Computed values

crystal & symmetry & theory & remark & formation energy [eV atom⁻¹] & experiment \\
\hline
C$_{16}$H$_{16}$N$_2$O$_4$ & P-1, #2 & rVV10 & - & -0.29 & - \\
ZrS (zirconium monosulfide) & P4/nmm, #129 & GGA-PBEsol & - & -1.61 & - \\
Ti$_2$FeIr$_2$CuGa$_2$ & P-4m2, #115 & r²SCAN & - & -0.59 & - \\
Mg$_3$HfTi$_2$Pd$_6$ & Cmmm, #65 & GGA-PBEsol & - & -0.64 & - \\
Na$_2$O (sodium oxide) & I4$_1$/amd, #141 & SevenNet-l3i5 (machine-learned potential) & - & -1.02 & Na2O (C1 (antifluorite), Fm-3m): formation enthalpy = -418 kJ/mol (298 K) \\
Hg$_7$S$_2$Te$_5$ & R3m, #160 & GAM & doubtful: it includes the strain energy of another functional's geometry & 0.04 & - \\
Ba2Mo2PO5 & P4/mmm & r²SCAN & - & -2.13 & - \\
Fe$_2$KSe$_2$ & I4/mmm, #139 & PET-OMat-S (machine-learned potential) & - & -0.47 & - \\
IrPb2 & Fm-3m & MACE-MPA-0 (machine-learned potential) & - & 0.15 & - \\
LuV$_2$ & P6/mmm, #191 & MACE-MPA-0 (machine-learned potential) & doubtful: it relaxed to a cell whose proportions differ from the given one's by over 8% & 0.41 & - \\
HfTi$_5$Ga$_2$O$_2$ & Amm2, #38 & MACE-MPA-0 (machine-learned potential) & - & -1.37 & - \\
MoNi9Bi2 & P4/mmm & r²SCAN & - & 0.17 & - \\
PtNb$_2$S$_6$ & C2/m, #12 & GAM & doubtful: it includes the strain energy of another functional's geometry & -0.47 & - \\
Ag$_7$AuIn$_2$Sb & Cm, #8 & GGA-PBEsol & - & -0.04 & - \\
Sc$_2$HfIn & P4/mmm, #123 & WC & - & -0.26 & - \\
GaCoF$_6$ & R-3, #148 & RPA@r2SCAN & - & -2.38 & - \\